At the rev-vdW-DF2 level, the reaction Ru(Cp)* → Ru(cyclo[CCHCHCHCH])* + H* on Ru/Si-terminated CsCl-type RuSi(110) shows a stretched C-H bond length in the TS geometry (bond breaking) of 1.74 Å, a ν_imag of the transition state (magnitude, slab frozen) of 639 1/cm, a net Bader charge of the adsorbate at the transition state of -0.26 e and a ZPE(TS) − ZPE(reactant state) of -0.16 eV.
According to rev-vdW-DF2, the reaction Rh(Cp)* → Rh(cyclo[CCHCHCHCH])* + H* on Rh(111) has a stretched C-H bond length in the TS geometry (bond breaking) of 1.54 Å, a ν_imag of the transition state (magnitude, slab frozen) of 788 1/cm, a net Bader charge of the adsorbate at the transition state of 0.14 e and a ZPE(TS) − ZPE(reactant state) of -0.19 eV.
According to rev-vdW-DF2, CH3CH(a) → CH3C(a) + H(a) on the Al-terminated (100) face of RuAl has a stretched C-H bond length in the TS geometry (bond breaking) of 1.93 Å, a ν_imag of the transition state (magnitude, slab frozen) of 590 1/cm, a net Bader charge of the adsorbate at the transition state of -1.73 e and a ZPE(TS) − ZPE(reactant state) of -0.14 eV.
At the rev-vdW-DF2 level, the reaction CH2* → CH* + H* on Si-terminated ZrSi2(021) (axes c < a < b) shows a stretched C-H bond length in the TS geometry (bond breaking) of 1.63 Å, a ν_imag of the transition state (magnitude, slab frozen) of 1109 1/cm, a net Bader charge of the adsorbate at the transition state of -1.51 e and a ZPE(TS) − ZPE(reactant state) of -0.14 eV.
At the rev-vdW-DF2 level, the surface step CH2C* + O* → CHC* + OH* on the (211) face of iridium (remark: a lower path, on which other bonds change too, may exist) shows a stretched C-H bond length in the TS geometry (bond breaking) of 1.62 Å, a length of the forming H-O bond in the transition state of 1.09 Å, a ν_imag of the transition state (magnitude, slab frozen) of 504 1/cm, a net Bader charge of the adsorbate at the transition state of -0.93 e and a ZPE(TS) − ZPE(reactant state) of -0.14 eV.
At the rev-vdW-DF2 level, scission of CH3CHNCH3* into CH3CNCH3* and H* on Si-terminated MnP-type RhSi(011) (cell axes ordered b < a < c) shows a stretched C-H bond length in the TS geometry (bond breaking) of 1.45 Å, a ν_imag of the transition state (magnitude, slab frozen) of 849 1/cm, a net Bader charge of the adsorbate at the transition state of -0.96 e and a ZPE(TS) − ZPE(reactant state) of -0.14 eV.
According to rev-vdW-DF2, the reaction CH3CCHC* → CH2CCHC* + H* on Ru(10-15) has a stretched C-H bond length in the TS geometry (bond breaking) of 1.65 Å, a ν_imag of the transition state (magnitude, slab frozen) of 822 1/cm, a net Bader charge of the adsorbate at the transition state of -0.85 e and a ZPE(TS) − ZPE(reactant state) of -0.12 eV.
According to rev-vdW-DF2, the reaction Ni(dmap)* → Ni(CH3N(CH3)CHCH(CH3)O)* + H* on Ni/Si-terminated NiSi(111) (dmap: 1-dimethylamino-2-propoxide) has a stretched C-H bond length in the TS geometry (bond breaking) of 1.67 Å, a ν_imag of the transition state (magnitude, slab frozen) of 919 1/cm, a net Bader charge of the adsorbate at the transition state of -1.03 e and a ZPE(TS) − ZPE(reactant state) of -0.17 eV.
At the rev-vdW-DF2 level, the reaction Ti(N(CH3)2)2(C2H5)Cl* → Ti(N(CH3)2)2(C2H4)Cl* + H* on Al-terminated γ-TiAl(110) (remark: further bonds break past the saddle) shows a stretched C-H bond length in the TS geometry (bond breaking) of 1.64 Å, a ν_imag of the transition state (magnitude, slab frozen) of 433 1/cm, a net Bader charge of the adsorbate at the transition state of -1.53 e and a ZPE(TS) − ZPE(reactant state) of -0.12 eV.
According to rev-vdW-DF2, the reaction (MeCp)* → cyclo[C(CH2)CHCHCHCH]* + H* on Sc/Si-terminated ScSi(010) (axes c < a < b) has a stretched C-H bond length in the TS geometry (bond breaking) of 1.69 Å, a ν_imag of the transition state (magnitude, slab frozen) of 975 1/cm, a net Bader charge of the adsorbate at the transition state of -1.27 e and a ZPE(TS) − ZPE(reactant state) of -0.20 eV.
At the rev-vdW-DF2 level, the reaction cyclo[CH2CH2CH2CH2CH2]* → cyclo[CH2CH2CH2CH2CH]* + H* on Si-terminated hexagonal MoSi2(10-11) (remark: the barrier may be too low, as DFT didn't follow the whole path) shows a stretched C-H bond length in the TS geometry (bond breaking) of 1.78 Å, a ν_imag of the transition state (magnitude, slab frozen) of 338 1/cm, a net Bader charge of the adsorbate at the transition state of -0.50 e and a ZPE(TS) − ZPE(reactant state) of -0.16 eV.
At the rev-vdW-DF2 level, CH3CH(CH3)N* → CH3C(CH3)N* + H* on the Al-terminated θ-CuAl2(001) surface shows a stretched C-H bond length in the TS geometry (bond breaking) of 1.85 Å, a ν_imag of the transition state (magnitude, slab frozen) of 359 1/cm, a net Bader charge of the adsorbate at the transition state of -1.70 e and a ZPE(TS) − ZPE(reactant state) of -0.17 eV.
At the rev-vdW-DF2 level, CH3C(CH3)N(ads) → CH3C(CH2)N(ads) + H(ads) on ε-TaN(10-11) (N termination) shows a stretched C-H bond length in the TS geometry (bond breaking) of 1.54 Å, a ν_imag of the transition state (magnitude, slab frozen) of 995 1/cm, a net Bader charge of the adsorbate at the transition state of -1.06 e and a ZPE(TS) − ZPE(reactant state) of -0.12 eV.
According to rev-vdW-DF2, the reaction Co(acac)* + O* → Co(CH3C(O)CHC(CH2)O)* + OH* on Co(0001) (acac: acetylacetonate) (remark: the barrier may be too low, as DFT didn't follow the whole path) has a stretched C-H bond length in the TS geometry (bond breaking) of 1.55 Å, a length of the forming H-O bond in the transition state of 1.11 Å, a ν_imag of the transition state (magnitude, slab frozen) of 623 1/cm, a net Bader charge of the adsorbate at the transition state of -1.39 e and a ZPE(TS) − ZPE(reactant state) of -0.11 eV.
According to rev-vdW-DF2, the reaction Sc(acac)* → Sc(CH3C(O)CHC(CH2)O)* + H* on Al/Sc-terminated Al3Sc(111) (acac: acetylacetonate) has a stretched C-H bond length in the TS geometry (bond breaking) of 1.49 Å, a ν_imag of the transition state (magnitude, slab frozen) of 941 1/cm, a net Bader charge of the adsorbate at the transition state of -0.17 e and a ZPE(TS) − ZPE(reactant state) of -0.17 eV.
At the rev-vdW-DF2 level, the surface reaction CH3NC(CH3)NCH_ads → CH3NC(CH3)NC_ads + H_ads on single-crystal Ni(111) shows a stretched C-H bond length in the TS geometry (bond breaking) of 1.45 Å, a ν_imag of the transition state (magnitude, slab frozen) of 447 1/cm, a net Bader charge of the adsorbate at the transition state of -0.50 e and a ZPE(TS) − ZPE(reactant state) of -0.15 eV.